DFT results

At the HISS level, substitutional gallium in diamond (C) (M_tot = 1 μ_B at q = 0, M_tot = 0 μ_B at q = -1) (remark: such values missed their lab check) shows a vertical emission energy for recombination of a conduction band electron with the defect in charge state 0 of 4.51 eV, a Franck-Condon photoionization energy for electron release from charge -1 of 5.08 eV, a vertical PL energy, valence band hole captured by the defect at q = -1 of 0.93 eV and an E_abs for hole photoemission to the valence band from q = 0 (vertical) of 1.51 eV.
According to scalar-relativistic r²SCAN, a two-atom system of uncharged F and Ca in free space (most stable electronic state found) has a highest occupied orbital eigenvalue εH at 0.125 Å of -4.03 eV, a highest occupied orbital eigenvalue εH at 0.15 Å of -4.26 eV, a highest occupied orbital eigenvalue εH at 0.2 Å of -4.51 eV, a highest occupied orbital eigenvalue εH at 0.25 Å of -4.58 eV, a highest occupied orbital eigenvalue εH at 0.3 Å of -4.69 eV and a highest occupied orbital eigenvalue εH at 0.35 Å of -2.96 eV.